{"formula": "fluorinated m-HfO2(-111) slab with 18.3 F atoms per nm² of surface", "case": "surface Hf atom (bonded to 5 F and 2 O, and to C of the adsorbate; 0.8 Å below the adsorbate-free surface's top heavy atom) beside intact adsorbed MgCp2, adsorbed at an areal density of 0.76/nm²", "xc": "r2SCAN on r2SCAN+rVV10 geometries", "remark": "the surface is metastable, as it has a lower form; partly dissociated, with a bond stretched by over 18%; a bond of the surface opens", "Bader charge of Hf (ground state) [e]": 2.69}